Computed values

crystal  space group  functional  ΔHf [eV per atom]  expt.
KV3O8 (potassium trivanadate)  P21/m  r2SCAN  -2.52  -
SrCu2GeS4  I-42m  r2SCAN  -0.90  -
Na2PbHgBr6  R3  r²SCAN+rVV10  -1.16  -
Ra3Nb2VO9  P-3m1  r²SCAN+U  -3.11  -
MoRu3  Imm2  r2SCAN  -0.02  -
scheelite holmium orthovanadate  -  r2SCAN  -3.30  -
BaAgScF6  P-31c  r2SCAN  -3.52  -
Co2Ga  I4/mmm  r2SCAN  -0.07  -
Y3RhPt2Zn2Sn  Amm2  r2SCAN  -0.98  -
Cu2O  Imma  r2SCAN  -0.37  Cu2O (cuprite, Pn-3m): formation enthalpy -168.6 kJ/mol (298 K)
CuAsCl  R-3m  r²SCAN+rVV10  -0.46  -
YMn2GaC  Cmcm  r2SCAN  -0.35  -
AlSe (aluminum monoselenide)  R-3m  r²SCAN+rVV10  -0.81  -
AgZnIn  P4/nmm  r2SCAN  0.00  -
Y4Co3Ga16  P4/mmm  r2SCAN  -0.51  -
C8H8N2Na2O14U  P-1  r²SCAN+U  -1.26  -